Calculated properties

According to PBE0-D3(BJ)//ωB97X-D3(BJ), gaseous NiF(iPr-amd) (name: (N,N'-diisopropylacetamidinato)fluoronickel) (remark: not checked against measurements) has an IE_v of 7.70 eV, an AEA of 1.04 eV and a vertical photodetachment energy of the anion of 1.36 eV. According to ωB97M-V//ωB97X-D3(BJ), gaseous NiMe2(tmeda) (name: dimethyl(tetramethylethylenediamine)nickel) (remark: not checked against measurements) has an IE_v of 5.83 eV, an adiabatic ionization energy of 5.74 eV, an EA (adiabatic, anion made up of loosely associated fragments) of 0.19 eV and a VDE (fragmented anion, loosely held together) of 1.88 eV. According to CCSD(T)//ωB97X-D3(BJ), gaseous BPhCl2 (name: dichloro(phenyl)borane) (remark: not checked against measurements) has an IE_v of 9.65 eV, an adiabatic ionization energy of 9.36 eV, an EA_v of 0.45 eV, an AEA of 0.71 eV and a vertical photodetachment energy of the anion of 0.81 eV. According to ωB97M-V//ωB97X-D3(BJ), gaseous BCl2(hmds) (name: (bis(trimethylsilyl)amino)dichloroborane) has an IE_v of 9.37 eV. According to PBE0-D3(BJ)//ωB97X-D3(BJ), gaseous W(CO)5(NMe3) (name: pentacarbonyl(trimethylamine)tungsten) (remark: not checked against measurements) has an IE_v of 7.56 eV, an adiabatic ionization energy of 7.44 eV, an EA_v of 0.48 eV, an AEA of 0.89 eV and a vertical photodetachment energy of the anion of 1.26 eV. At the CCSD(T)//ωB97X-D3(BJ) level, gaseous NbF4(NCO) (name: tetrafluoro(isocyanato)niobium) (remark: not checked against measurements) shows an IE_v of 12.31 eV, an adiabatic ionization energy of 10.80 eV, an EA_v of 1.66 eV, an AEA of 2.41 eV and a vertical photodetachment energy of the anion of 3.04 eV. According to B2GP-PLYP-D3(BJ)//ωB97X-D3(BJ), gaseous MnCp(C2Me2)(CO) (name: (2-butyne)(carbonyl)(cyclopentadienyl)manganese) (remark: not checked against measurements; a ground state's spin is unsure; spin-contaminated) has an IE_v of 6.21 eV, an adiabatic ionization energy of 5.90 eV and an AEA of 0.23 eV. According to B2GP-PLYP-D3(BJ)//ωB97X-D3(BJ), gaseous NbCl5(PMe3) (name: pentachloro(trimethylphosphine)niobium) (remark: not checked against measurements) has an IE_v of 9.45 eV, an adiabatic ionization energy of 8.75 eV, an EA_v of 2.28 eV, an AEA of 2.66 eV and a vertical photodetachment energy of the anion of 2.88 eV.